Calculated properties

Within GGA-PBE, CsAuS in Cmcm is found to have a magnetic moment of 0.00 μ_B/atom.
orthorhombic strontium dihydride was studied in HSEsol, where its magnetic moment equals 0.00 μ_B/atom.
Within r²SCAN, CsHgAlF₆ in Imma is found to have a magnetic moment of 0.00 μ_B/atom.
thallium monofluoride (TlF) in R3̄c was studied in optB86b-vdW, where its magnetic moment equals 0.00 μ_B/atom.
Sr₃Bi₂Si₃O₁₂ in P3̄ was studied in HSEsol, where its magnetic moment equals 0.00 μ_B/atom.
Within r2SCANh, Mg₂PtH₄ in I4/mmm is found to have a magnetic moment of 0.00 μ_B/atom.
cerium(IV) orthosilicate (CeSiO₄) in I4₁/amd was studied in r²SCAN, where its magnetic moment equals 0.00 μ_B/atom.
KFe(CN)2 in C2/m was studied in r²SCAN, where its magnetic moment equals 0.00 μ_B/atom.
Within r²SCAN, Ag₃Sb in Pm3̄m is found to have a magnetic moment of 0.00 μ_B/atom.
Within r2SCAN+U+rVV10, LiMnTiBr₆ in P312 (remark: the magnetic order is undecided) is found to have a magnetic moment of 0.00 μ_B/atom.
Within r2SCAN+U, BaLa₂NiO₅ in Immm is found to have a magnetic moment of 0.00 μ_B/atom.
HfIBr₂ in C2/m was studied in HSEsol, where its magnetic moment equals 0.00 μ_B/atom.